Crystal, Space group, System, Functional, Remark, Substitutional energy [eV]
TaO2F (tantalum dioxide fluoride), Ima2, "W replacing Ta, 1 in 8", r2SCAN meta-GGA, doubtful: it includes the strain energy of another functional's geometry, 3.61
Mg4Pt2PdAu, R-3m, "Cu substituting for Pt, 1 in 8", r2SCAN meta-GGA, -, 1.68
SrAg6In4, P3, "Tl replacing In (11-fold site), 1 in 12", r²SCAN+SOC, doubtful: it includes the strain energy of another functional's geometry, 0.36
MgNi2O4, Cmcm, "Ge replacing Ni, 1 in 12", r²SCAN+rVV10, doubtful: it includes the strain energy of another functional's geometry, -2.62
ordered Sn0.5Ge0.5Te, Pm, "In replacing Ge (site 2 of 2), 1 in 8", r2SCAN meta-GGA, -, -0.65
CrCuAl, P4/nmm, "Ga substituting for Al, 1 in 8", PET-OMAD-S (machine-learned potential), -, 0.29
HfZr3MoC5, R3m, "F substituting for C (site 3 of 5), 1 in 15", BEEF-vdW, doubtful: it includes the strain energy of another functional's geometry, -3.31
2H-gallium monoarsenide, -, "Sb replacing As, 1 in 24", PET-OMat-S (machine-learned potential), -, 0.56
RuCu3Al8, Pm-3m, "Zn replacing Cu, 1 in 6", BEEF-vdW, -, 0.48
TaNi5, Cmmm, "Sc replacing Ta, 1 in 6", PET-OMAD-S (machine-learned potential), -, -0.01
MnRu2Sb, Fm-3m, "Co replacing Mn, 1 in 8", revTPSS, doubtful: it includes the strain energy of another functional's geometry, 0.76
Cu3Au-type Pt3Sn, -, "Mo replacing Sn, 1 in 8", optPBE-vdW, -, 1.12
A15 Cr3Ge, -, "Pt replacing Ge, 1 in 8", PET-MAD-S 1.6 (machine-learned potential), -, 0.09
NbCrN, P4/nmm, "Pb substituting for Nb, 1 in 8", r2SCAN meta-GGA, -, 6.80
WC-type NbN, P-6m2, "Sn substituting for Nb, 1 in 18", r2SCAN meta-GGA, -, 5.43
Ag3CuF8, R-3m, "Zn replacing Cu, 1 in 4", r²SCAN+rVV10, -, -1.82